Q: What does DFT-PBEsol give for GaIn5Co8Ru2 (I4/mmm, No. 139)?
A: The energy of formation is 0.1 eV per atom.

Task: estimate the r2SCAN+SOC result for TiWTa2C4 (I-4m2, No. 119) (remark: doubtful: it includes the strain energy of another functional's geometry).
Answer: energy of formation -0.6 eV per atom

Task: estimate the DFT-PBEsol result for V5Al3 (I4/mmm).
Answer: energy of formation -0.1 eV per atom

Q: What does r2SCAN+D3(BJ) give for Sn2NbS6 (P-31m, No. 162)?
A: The energy of formation is -0.8 eV per atom.

Q: What does DFT-HSE06 give for SnCdBeSiP4 (I-4, No. 82)?
A: The energy of formation is -0.2 eV per atom.

Q: What does DFT-r2SCAN give for ordered PbS0.5Se0.5 (Fmmm, No. 69)?
A: The energy of formation is -0.7 eV per atom.

Task: estimate the DFT-HSE06 result for a two-dimensional (2D) nanosheet of Pb2GeBr6 (P-31m, No. 162) (1L) (remark: doubtful: it includes the strain energy of another functional's geometry).
Answer: energy of formation -0.9 eV per atom

Q: What does DFT-PBEsol give for RhLa2 (R-3m, No. 166) (remark: doubtful: it relaxed to a cell whose proportions differ from the given one's by over 8%)?
A: The energy of formation is -0.5 eV per atom.